formula; symmetry; theory; result
cubic CsF3In; No. 225; HSE06; "computed smallest direct band-gap energy Eg,dir 4.25 eV; computed band gap in the presence of spin-orbit coupling 3.86 eV"
orthorhombic BaCu10MnS13Sb4; No. 42; HSE06; E_f -0.49 eV atom⁻¹